Simulation summary

With r2SCAN, we obtain for monoclinic YAgAu₃ (P2₁/m, #11) a plasma energy of 4.57 eV, a root mean square (RMS) electron velocity on the Fermi surface of 7.03 ×10⁵ m/s, a ρλ of 17.4 ×10⁻¹⁶ Ω m², a minimum plasma energy ħω_p of 4.20 eV, a highest plasma frequency ωp in any direction of 5.12 eV and an electrical resistivity times electron mean free path (ρ·λ) for transport along the best axis of 14.2 ×10⁻¹⁶ Ω m².